{"compound": "clean TiN (100) facet", "system": "reaction 2 SiC4H11O3* → SiC4H12O3* + C4H9 + SiHO3* at a full inhibitor layer of butyltrihydroxysilane (bound by Si(nBu)(OH)3 → SiC4H11O3* + ½ H2; 5.6 per nm²), 1.78 nm² of surface per supercell", "method": "r2SCAN+rVV10", "remark": "other bonds change too", "Bader charge of the reacting Ti atom at the transition state [e]": 1.98, "Bader charge of the reacting Si atom at the transition state [e]": 3.19, "Bader charge of the reacting C atom at the transition state [e]": -0.15}
{"compound": "amorphous HfO₂ with 6.7×10¹⁴ OH/cm²", "system": "reaction O-H* + ZrCl4 → O-ZrCl3* + HCl at a full inhibitor layer of aniline (bound by aniline + OH* → C6H6N* + H2O; 4.2 per nm²), less one molecule per cell,, 1.19 nm² surface unit cell, gas-phase pressure of 10 Pa", "method": "transition-state theory on optB88-vdW//r2SCAN+rVV10", "remark": "not checked against measurements; one patch of a glass that a learned potential made; with estimated vibrations", "Arrhenius activation energy for reaction from the adsorbed state (250 °C) [eV]": 1.13, "log10 of the first-order rate constant for reaction of the adsorbed species, in s⁻¹, at 250 °C": 2.2, "log10 of the backward rate constant (s⁻¹) at 250 °C": 11.6, "lg of the reactive collision probability at the surface at 250 °C": -0.4}